Within r²SCAN, AgRu2Al3In [Amm2] is found to have a V/N of 15.5 Å^3/atom.
Within rSCAN, Ag3C [P6322] is found to have a V/N of 15.5 Å^3/atom.